BaS₃Si in P2₁/c by r2SCAN+rVV10 -> density ρ 3.38 g/cm^3, energy relative to the most stable decomposition products 7 meV per atom, energy of cohesion 4.83 eV per atom